Task: estimate the HSE06@PBE result for the (100) anatase-type ZrO2 surface (4.0 Å thick film).
Answer: electron affinity χ 2.36 eV
Measurements on ZrO2 (phase not stated) find an electron affinity of 2.5 eV.

Q: What does r2SCAN give for In_Zn (site 1 of 2) in 4H-ZnS (space group P63mc) (substitution level 1/16)?
A: The a-axis lattice constant is 3.834 angstrom, the unit-cell edge length c is 12.66 angstrom, the ⟨d⟩ from the doped site to its 4 NNs is 2.593 angstrom and the change in cell volume per atom is 2.876 %.

Q: What does HSE06@PBE give for a two-dimensional (2D) nanosheet of In4Br3Cl?
A: The electron affinity χ is 2.39 eV.

Task: estimate the r²SCAN+D4 result for the (11-20) surface of InGaAs2 (space group P3m1) (10.5 Å film).
Answer: electron affinity χ 4.10 eV

Task: estimate the LDA result for the (11-20) SnSi3 surface (space group P3m1) (film thickness: 8.0 Å, termination: H) (remark: doubtful: it includes the strain energy of another functional's geometry).
Answer: surface formation energy with respect to the bulk and H2 molecules 0.004 J/m^2

Q: What does PBE+D3(BJ) give for Bi_Te (site 3 of 4) in W3MoTe8 (space group Pmm2) (substitution level 1/16)?
A: The ΔE_sub is 1.40 eV.

Task: estimate the PBE result for the (11-20) Cd2Hg2SeTe3 surface (space group R3m) (11.6 Å thick film).
Answer: surface energy 0.15 J/m^2

Q: What does HSE06@PBE give for a two-dimensional (2D) nanosheet of monoclinic GaTe (1-layer-thick film) (remark: doubtful: the k-mesh, or the interpolation on it, may be too coarse)?
A: The IP is 5.22 eV.
When GaTe (C2/m) is measured, the ionisation energy is 4.95 eV.

Q: What does r2SCAN give for Hg_Al in Al2AsPO8 (space group I-4) (substitution level 1/4)?
A: The cell spin magnetic moment is 1 μB and the maximum site-projected spin moment is 0.211 μB.

Task: estimate the MACE-MPA-0+D3(BJ) (machine-learned potential) result for Ba2SrSi6N2O12 (space group P3).
Answer: VRH shear modulus G 42.71 GPa, VRH Young's modulus 108.0 GPa, maximum zone-centre vibrational frequency of the computational cell 1019 1/cm, ΔH_mix relative to Ba3Si6N2O12 (P-3) and Sr3Si6N2O12 (P-3) 2.104 meV per atom, νH 0.265 and isotropic aggregate VP 5.783 km s⁻¹

Q: What does vdW-DF-cx give for a two-dimensional (2D) nanosheet of GeSb2Se4 (space group R3m) (1-layer-thick film) (remark: doubtful: the gap is so narrow that the bands may be crossed or inverted)?
A: The calculated energy band gap is 0.09 eV.

Q: What does r2SCAN give for V_N^{0} (site 3 of 3) in YSc5N6 (space group P-3m1) (36-atom host supercell, chemical potentials taken from the elemental phases)?
A: The formation energy is 3.75 eV.

Task: estimate the PET-OMat-S (machine-learned potential) result for V_Bi^{0} in Ga2BiSe4 (space group P4/nnc) (28-atom host supercell, chemical potentials taken from the elemental phases) (remark: doubtful).
Answer: formation energy 1.81 eV

Task: estimate the PET-OMAD-S (machine-learned potential) result for Al substituting for Si (site 3 of 3) in TaSiC2 (space group P3m1) (1 in 9).
Answer: ΔE_sub -0.32 eV

Task: estimate the r2SCAN result for a neutral Ni vacancy in Ni3RuSi8 (space group Pm-3m) (24-atom cell).
Answer: N(E) within ~0.4 eV of EF 0.221 states/eV per atom

Q: What does PET-OMat-S+D3(BJ) (machine-learned potential) give for ZrSn3S8 (space group P2/m)?
A: The lowest q = 0 optical phonon frequency ν_opt (minus sign if imaginary) is 47.84 1/cm.